Computed values

1. La2RhCuZn4 in Amm2: DFT (r2SCAN) single-crystal elastic constant C44 15.3 GPa, single-crystal elastic constant C55 28.5 GPa, single-crystal elastic constant C66 58.7 GPa
2. TiNbO4 in P-1, triclinic: r²SCAN+U effective hole mass 23° away from the [1−10] direction 2.8 m_0, effective hole mass 19° away from the [110] direction 11 m_0
3. Li4BeF6 in Cc, monoclinic: DFT (r2SCAN) electron effective mass along [10−1] 0.77 m_0, electron effective mass along the b axis 0.79 m_0, electron effective mass along [101] 0.80 m_0
4. Co2FeAl in P4/mmm: DFT (r2SCAN) product of resistivity and electron mean free path along the least favourable axis 14.0 ×10⁻¹⁶ Ω m², spin polarization of the current 80 %
5. CsKSiOSe2 in P-1: r²SCAN+rVV10 closest Si–O contact distance 1.71 Å, closest Si–Se contact distance 2.21 Å, closest K–O contact distance 2.63 Å, closest Cs–O contact distance 3.18 Å
6. strontium tellurate (SrTeO4) in I4_1/a, tetragonal: DFT (r2SCAN) bulk elastic modulus 74 GPa
7. AgIn4Ga in I4/mcm: DFT (r2SCAN) modulus of rigidity 4.2 GPa, E 12.4 GPa, Poisson's ratio 0.46, mass per unit volume 7.50 g/cm^3, bulk modulus of elasticity 49.7 GPa, Ranganathan–Ostoja-Starzewski anisotropy index 14
8. La2BC2 in I4/mmm, tetragonal: DFT (r2SCAN) lanthanum 5d density of states at the Fermi energy per eV per lanthanum atom 0.44, lanthanum 4f density of states at the Fermi energy per eV per lanthanum atom 0.078, boron 2p density of states at the Fermi energy per eV per boron atom 0.12, carbon 2p density of states at the Fermi energy per eV per carbon atom 0.10
9. yellow-phase cesium tin triiodide in Pnma, orthorhombic: r²SCAN+rVV10 b-axis hole effective mass 0.97 m_0, mh* along c 1.1 m_0, hole eff. mass (a direction) 1.2 m_0
10. C16H12AgClN2O4S in P-1, triclinic: r²SCAN+rVV10 modulus of rigidity 4.3 GPa, E 11.7 GPa, Poisson's ratio 0.36, mass per unit volume 1.96 g/cm^3, bulk modulus of elasticity 13.0 GPa, Ranganathan–Ostoja-Starzewski anisotropy index 2.3
11. Ba4O3 in P-43m, cubic: r²SCAN+rVV10 electron population outside the atomic regions per formula unit 0.29
12. BaCu2SnSe3S in P1: r²SCAN+rVV10 modulus of rigidity 18.0 GPa, E 46.6 GPa, Poisson's ratio 0.29, mass per unit volume 5.27 g/cm^3, bulk modulus of elasticity 35.2 GPa, Ranganathan–Ostoja-Starzewski anisotropy index 0.79